r²SCAN+U shifted to the HSE06 gap predicts that KNiPO$_4$ (space group R$\bar{3}$, #148) has a long-wavelength limit of the optical refractive index n$_∞$ of 1.62, a high-frequency dielectric constant ε$_∞$ of 2.64, a refractive index at 589 nm of 1.64, a birefringence in the long-wavelength limit of 0.004, a 589 nm birefringence of 0.005 and an Abbe number V$_d$ of 58.
r²SCAN gives La$_4$Cu$_2$N (space group C2/m, #12) a bulk modulus B of 52 GPa.
r²SCAN gives BaNi6Ga4 (space group P-6m2) an abs. cross section per particle volume (small sphere in water, 400–700 nm) of 19 μm²/μm³ and an abs. cross section per particle volume (small sphere in water, 700–1350 nm) of 5.0 μm²/μm³.
r²SCAN+rVV10 predicts that Ti$_2$IrTe$_6$ (space group C2/m, #12) has a G of 17.0 GPa, a modulus of elasticity of 43.1 GPa, a Poisson ratio of 0.27, a crystal density of 7.17 g cm⁻³, a modulus of hydrostatic compression of 28.1 GPa and a universal anisotropy of 2.1.
r²SCAN predicts that FeRh$_5$Al$_6$ (space group Immm, #71) has a Bader volume averaged over Fe sites of 16.8 Å³, a Bader volume averaged over Rh sites of 21.6 Å³ and a Bader volume averaged over Al sites of 5.0 Å³.
r²SCAN+rVV10 predicts that BaPtAs (space group I4$_1$md, #109) has an unscreened free-carrier plasma energy ħω_p of 3.09 eV, a minimum unscreened plasma energy over polarizations of 2.48 eV, a lowest plasmon frequency of 12.54 eV, a plasmonic figure of merit −ε′/ε″ at 633 nm of 0.15, an absorptance averaged over the solar spectrum in the opaque limit of 56 % and a luminous transmittance T$_{lum}$ for a 10 nm thin film of 46 %.
r²SCAN predicts that Be$_2$Cm$_2$GeO$_7$ (space group P$\bar{4}$2$_1$m, #113) has a Bader volume averaged over Be sites of 1.4 Å³, a mean Bader volume per curium atom of 16.8 Å³, a Bader volume averaged over Ge sites of 7.3 Å³ and a Bader volume averaged over O sites of 13.6 Å³.
r²SCAN predicts that V$_2$NiPd (space group P4/mmm, #123) has an imaginary part of the interband dielectric function at 3 eV of 22 and an imaginary part of the interband dielectric function at 5 eV of 9.6.